baddeleyite-type HfO2, fluorine-indium pair (F_O–In_Hf), charge -1, spin 1/2, on the O site with 3 Hf at a mean 2.08 Å, about C1 symmetry, nucleus: O with 2 Hf at 2.01 to 2.02 Å and 1 In at 2.29 Å, 2.29 Å from the atom with the most spin / HSE06 (remark: this charge is never the stable one) / principal component of A(¹⁷O) with the smallest absolute value -36.6 MHz / principal component of A(¹⁷O) with the second-largest magnitude -37.0 MHz / principal component of A(¹⁷O) with the largest absolute value -51.5 MHz / A_iso^core(¹⁷O) 3.20 MHz
α-Al2O3 (space group R-3c), Ga on Al's site next to Zn on Al's site, charge 0, spin 1/2, about C1 symmetry, nucleus: O with 3 Al at 1.84 to 1.92 Å and 1 Zn at 2.16 Å, 2.66 Å from the atom with the most spin / HSE06 (remark: HSE06, which gave the structure, may spread the hole too far) / principal component of A(¹⁷O) with the smallest absolute value 1.69 MHz / principal component of A(¹⁷O) with the second-largest magnitude 1.94 MHz / principal component of A(¹⁷O) with the largest absolute value -18.1 MHz / A_iso^core(¹⁷O) 5.31 MHz